DFT results

InGaAsSb (space group P2221, #17), (110) slab, 17.3 Å film by HSE12+SOC → calculated band gap 1.01 eV
Mo3Al2C (space group P4132), Co substituting for Mo, 1 in 12 by OFR2 → density of states within about 0.4 eV of the Fermi level 0.630 states/eV per atom
Nb3Co2Rh (space group Cm, #8) by MACE-MPA-0 (machine-learned potential) → energy of formation -0.17 eV per atom
rhombohedral Ni3C, substitutional Al impurity at the Ni site (Al_Ni), 16.7% Al by OFR2 → density of states within about 0.4 eV of the Fermi level 0.387 states/eV per atom
HfNb2VC4 (space group I4/mmm, #139), (100) slab, 6.6 Å film by r2SCAN → work function 3.42 eV
Fe3Co (space group Cmmm, #65) by PBEsol+DMFT → largest lasting moment of a d shell in the paramagnet 2.173 μB, largest instantaneous moment of a d shell 2.542 μB
YAuBi2, (101) film, about 8 Å thick ({112} on the underlying tetragonal axes), with P for the outermost Bi by PBEsol → work function 4.20 eV
Mg2GeO4 (space group Fd-3m), Si substituting for O, 1 in 32 by GW (G0W0@r2SCAN) → calculated widest gap near the Fermi level 2.509 eV, calculated gap between filled and empty levels 2.509 eV [lab value: Mg2GeO4 (spinel, Fd-3m): optical gap = 5.1 eV (film, spectroscopic ellipsometry)]
InCu3O2 (space group Cmce), (110) surface, 9.2 Å film by HSEsol → calculated smallest direct gap 1.279 eV
TaNbN (space group P21/m, #11), (010) slab, 4.6 Å film by r2SCAN → mean distance to the nearest neighbour 2.061 Å, distance between the film's outermost nuclei 2.983 Å, shortest distance between two atoms 1.993 Å
Sr2MgRhO6 (space group I4/m, #87), neutral O monovacancy (V_O) (4-fold site), 30-atom cell by vdW-DF2 (remark: not the ground state) → density of states within about 0.4 eV of the Fermi level 0.632 states/eV per atom, spin polarisation near the Fermi level -2.23 %
Sc7AlN8 (space group P2/m, #10) by r2SCAN → lattice constant a 5.456 Å, lattice constant b 3.145 Å, lattice constant c 10.42 Å
Nb4Pt (space group C2/m, #12), (100) slab, 19.9 Å film by PBEsol → surface energy 3.31 J/m²
YCu2Si2 (space group I4/mmm, #139), (100) slab, 5.9 Å film by PBEsol → surface energy 1.86 J/m²
Sr2Ca2In2N (space group I41/amd, #141), (110) slab, 9.1 Å film by r2SCAN → mean distance to the nearest neighbour 2.555 Å, distance between the film's outermost nuclei 8.118 Å, shortest distance between two atoms 2.165 Å
MnPd2Au (space group P4/mmm, #123) by r2SCAN → energy of formation -0.42 eV per atom